TiTaRh2 (P4/mmm) | r2SCAN meta-GGA | real part of the relative permittivity at 633 nm 4.1 | ε_2 at 633 nm 24
LiCa2MnH6 (Fm-3m) | r2SCAN meta-GGA | energy above the convex hull 0.0 meV atom⁻¹ | cohesive energy E_c 2.83 eV per atom | crystallographic density D_x 2.73 g cm⁻³
LaIrPd2Al4 (R-3m) | r2SCAN meta-GGA | DOS at the Fermi level 0.38 per eV per atom
CaY4Bi5 (Immm) | r2SCAN+rVV10 | interband part of Im ε(ω) at a photon energy of 0.5 eV 12 | interband part of Im ε(ω) at a photon energy of 0.75 eV 14 | interband part of Im ε(ω) at a photon energy of 1 eV 15 | interband part of Im ε(ω) at a photon energy of 1.25 eV 16 | interband part of Im ε(ω) at a photon energy of 1.5 eV 12 | interband part of Im ε(ω) at a photon energy of 2 eV 8.4